Computed values

Q: What does DFT-r2SCAN give for La$_{2}$AgAuSn$_{4}$ (Amm2, no. 38)?
A: The density is 8.481 g/cm³, the mean distance to the nearest neighbour is 3.023 Å, the lattice constant a is 7.557 Å, the lattice constant b is 4.599 Å, the lattice constant c is 11.91 Å and the mean distance from the Sn site to its 5 nearest neighbours is 2.976 Å.